Calculated properties

## ScSe0.733As0.267 [#225], random-alloy phase
r2SCAN results
volume: 20 Å³ per atom

## Bi0.5Eu0.5VO4 [#141], random-alloy phase
r2SCAN results
volume: 14 Å³ per atom

## Sc1.875Al0.125Te3 [Fddd], random alloy
r2SCAN+rVV10 results
volume: 30 Å³ per atom

## Ba3LaIr2O9 [#15]
r2SCAN results
volume: 15 Å³ per atom

## Mg0.233Tb0.767S [#225], random-alloy phase
r2SCAN results
volume: 21 Å³ per atom

## Co2Mn0.5Hf0.5Sn [#225], random-alloy phase
r2SCAN results
volume: 14 Å³ per atom

## Cd3SnCl8 [#166]
r2SCAN+rVV10 results
volume: 26 Å³ per atom

## MgGe0.875Si0.125As2 [#122], random-alloy phase
r2SCAN results
volume: 24 Å³ per atom